Computed values

The (112̄3) surface of SrLa₇GaAl₇O₂₄ (R3) was studied in DFT-r2SCAN, where its surface energy equals 1.58 J/m2.
The (010) surface of Ni₃IrAs₃Se₅ (P1) (treated as non-magnetic) was studied in DFT-r2SCAN, where its surface energy equals 0.47 J/m2.
The (100) surface of LaLu(BO₃)₂ (P2₁/m) was studied in DFT-r2SCAN (remark: perhaps lowered by a distortion), where its surface energy equals 0.75 J/m2.
The (0001) surface of calcium aluminum phosphide Ca₃AlP₃ (P6₃/m) was studied in DFT-r2SCAN, where its surface energy equals 0.44 J/m2.
The (201̄) surface of Ca₃V₂O₈ (calcium orthovanadate) (C2/m) was studied in r2SCAN+U, where its surface energy equals 0.70 J/m2.
Within DFT-r2SCAN, the (011̄8) surface of lanthanum nickel selenide La₂Ni₂Se (R3̄m) is found to have a surface energy of 0.91 J/m2.
The (100) surface of LiBTeO5 (P-1) was studied in DFT-r2SCAN, where its surface energy equals 0.54 J/m2.
The (100) surface of LuWC2 (Fd-3m) was studied in DFT-r2SCAN, where its surface energy equals 1.17 J/m2.
Within DFT-r2SCAN, the (101̄4) surface of titanium iridium aluminum boride Ti₃Ir₂AlB₄ (P6₃/mmc) is found to have a surface energy of 2.57 J/m2.
Within r2SCAN+U+rVV10, the (100) surface of cesium lutetium titanium oxide Cs₂Lu₂Ti₃O₁₀ (C2/c) is found to have a surface energy of 0.17 J/m2.
The (010) surface of Mn-Fe compound Mn₃Fe (Pmmm) was studied in DFT-r2SCAN, where its surface energy equals 1.84 J/m2.
Within DFT-r2SCAN, the (321) surface of Na-Ba-Ag compound NaBa₁₂Ag₆ (Im3̄) is found to have a surface energy of 0.39 J/m2.
Within DFT-r2SCAN, the (310) surface of scandium copper silicide Sc₂CuSi₂ (P4/mbm) is found to have a surface energy of 1.55 J/m2.
The (001) surface of BiCo₂SbS₂ (P2₁) (treated as non-magnetic) was studied in r2SCAN+rVV10, where its surface energy equals 1.02 J/m2.
Within DFT-r2SCAN, the (101) surface of barium platinum antimonide BaPtSb (I4₁md) is found to have a surface energy of 0.70 J/m2.
Within DFT-r2SCAN, the (213) surface of SrCaLaCu₂ZnSi₃ (Ama2) is found to have a surface energy of 1.00 J/m2.
Within DFT-r2SCAN, the (201) surface of copper scandium oxide Cu₂Sc₂O₅ (Pna2₁) (remark: may be polar) is found to have a surface energy of 1.33 J/m2.
The (011) surface of LaC₆N₉ (lanthanum dicyanamide) (Cmcm) was studied in DFT-r2SCAN (remark: perhaps lowered by a distortion), where its surface energy equals 0.12 J/m2.
The (100) surface of Ba3SrTi4O12 (I4mm) was studied in DFT-r2SCAN, where its surface energy equals 1.25 J/m2.
The (10-14) surface of Cu2MnN2 (R-3m) was studied in DFT-r2SCAN, where its surface energy equals 0.85 J/m2.
The (101) surface of Fe-Co-Pd compound FeCo₂Pd₃ (P4/mmm) was studied in DFT-r2SCAN, where its surface energy equals 2.10 J/m2.
Within DFT-r2SCAN, the (103) surface of Ti2RuBe (P4/mmm) is found to have a surface energy of 2.60 J/m2.
Within DFT-r2SCAN, the (101) surface of Ca-Y-Pt compound CaYPt (Pnma) is found to have a surface energy of 0.82 J/m2.
Within r2SCAN+rVV10, the (110) surface of actinium oxide AcO (F4̄3m) is found to have a surface energy of 0.47 J/m2.
The (111̄) surface of calcium magnesium gold oxide Ca₂₄Mg₇AuO₃₂ (C2/m) was studied in DFT-r2SCAN, where its surface energy equals 1.11 J/m2.
The (101̄) surface of GdHg₁₆Be₃PSe₁₉ (P1) was studied in DFT-r2SCAN, where its surface energy equals 0.26 J/m2.
The (110) surface of Pt₉Si₂As₆ (Fm3̄m) was studied in r2SCAN+rVV10, where its surface energy equals 1.18 J/m2.
Within DFT-r2SCAN, the (010) surface of copper zinc zirconium nitride CuZn₃Zr₄N₈ (Cm) is found to have a surface energy of 1.53 J/m2.
The (102) surface of aragonite calcium carbonate (Pnma) was studied in DFT-r2SCAN, where its surface energy equals 0.56 J/m2. When CaCO3 (R-3c) is measured, the surface energy is 0.23 J/m² (experimental).
Within r2SCAN+rVV10, the (101̄4) surface of Sn₂PBr (R3̄m) is found to have a surface energy of 0.31 J/m2.
Within DFT-PBEsol, the (01-11) surface of CoNiGa2Ge (P3m1) (no spin) is found to have a surface energy of 1.41 J/m2.
The (11-23) surface of SbTe2 (R-3m) was studied in r2SCAN+D4, where its surface energy equals 0.24 J/m2.